At the PET-OMAD-S (machine-learned potential) level, AsBrNa₄ [I4/mmm] ((001) in-plane biaxial strain of -3%, no out-of-plane cell relaxation) shows an E_strained − E_unstrained of 7.578 meV atom⁻¹ and an avg. in-plane stress (+ = tension) of -1.535 GPa.
According to PET-OMat-S (machine-learned potential), Co₆FeMn [P4/mmm] (biaxially strained by -1.2% in the (100) plane) has an E_strained − E_unstrained of 3.423 meV atom⁻¹ and an avg. in-plane stress (+ = tension) of -4.695 GPa.
At the GGA-PBE level, SnGe2Si3N8 [Pm] (+2% uniaxial strain along [001]) shows an E_strained − E_unstrained of 3.392 meV atom⁻¹ and a uniaxial normal stress (compression negative) of 4.517 GPa.
According to GFN1-xTB (tight binding), Ga₃O₆Sc [Cm] (biaxially strained by -2.4% in the (001) plane) has an E_strained − E_unstrained of 9.452 meV atom⁻¹ and an avg. in-plane stress (+ = tension) of -5.968 GPa.